{"formula": "Cu1 Ga1 O1 S1 (001) surface", "sg": "#14", "case": "slab thickness = 14.7 Å", "xc": "DFT (r2SCAN)", "surface energy [J/m²]": 0.70}
{"formula": "Al2 Cu2 Zn1 (100) surface", "sg": "#59", "case": "slab thickness = 6.1 Å", "xc": "r2SCAN+rVV10", "surface energy [J/m²]": 1.56}
{"formula": "Ca1 O4", "sg": "#10", "xc": "DFT-PBEsol", "formation energy [eV per atom]": -1.09}
{"formula": "Nb1 Ta6", "sg": "#148", "xc": "SCAN+rVV10", "density of states within about 0.2 eV of the Fermi level [states/eV per atom]": 1.357}
{"formula": "laurionite-type SrHOI (110) surface", "case": "slab thickness = 9.2 Å", "xc": "DFT (r2SCAN)", "surface energy [J/m²]": 0.40}
{"formula": "Cd1 S4 Se2 Zn5", "sg": "#6", "case": "S(Se) (q = 0) defect (site 1 of 2), 24-atom supercell, referenced to the pure elements", "xc": "WC", "remark": "doubtful: it includes the strain energy of another functional's geometry", "formation energy [eV]": -0.17}
{"formula": "Pt4Se3S", "sg": "Pm-3m", "xc": "DFT-PBEsol", "formation energy [eV per atom]": -0.02}
{"formula": "Au1 In1 Pd2 Sc4 (11-20) surface", "sg": "#166", "case": "slab thickness = 9.5 Å", "xc": "hybrid DFT (HSE06)", "density of states within about 0.2 eV of the Fermi level [states/eV per atom]": 0.597}
{"formula": "MgO", "sg": "Ibam", "case": "F substituting for O (site 1 of 3), 1 in 24", "xc": "DFT (r2SCAN)", "lattice constant a [Å]": 6.132, "lattice constant b [Å]": 21.46, "lattice constant c [Å]": 4.173, "mean distance from the doped site to its 5 nearest neighbours [Å]": 2.157, "change in volume per atom [%]": 1.233}
{"formula": "Co1 Ni2 Pt3 (100) surface", "sg": "#12", "case": "slab thickness = 6.5 Å", "xc": "rev-vdW-DF2", "remark": "doubtful: it includes the strain energy of another functional's geometry", "surface energy [J/m²]": 1.94}
{"formula": "B3 Ta1 Ti1 (001) surface", "sg": "#63", "case": "slab thickness = 7.7 Å", "xc": "hybrid DFT (HSE06)", "work function [eV]": 4.31}
{"formula": "barium platinate", "sg": "#12", "xc": "vdW-DF-cx", "electron effective mass [electron masses]": 1.09}